According to r2SCAN+rVV10, C$_{15}$H$_{18}$O$_{3}$S$_{2}$ in No. 9 has an average electron effective mass of 17.00 m0.
According to r2SCAN+rVV10, C4H12N6NiS2 in P21/c has an average electron effective mass of 3.40 m0.
At the r2SCAN level, cobalt phosphoselenide in No. 61 shows an average electron effective mass of 1.30 m0.
At the r2SCAN+rVV10 level, InSbS$_{3}$ in No. 62 shows an average electron effective mass of 0.45 m0.
According to r2SCAN+U, MgV3O8 in C2/c has an average electron effective mass of 14.00 m0.
At the r2SCAN level, K$_{2}$Bi$_{2}$Al$_{2}$O$_{7}$ in No. 164 shows an average electron effective mass of 0.70 m0.
At the r2SCAN+rVV10 level, C$_{11}$H$_{18}$O$_{3}$ in No. 4 shows an average electron effective mass of 4.10 m0.
According to r2SCAN, ordered Sr$_{2}$Ge$_{0.5}$Si$_{0.5}$ in No. 166 has an average electron effective mass of 0.67 m0.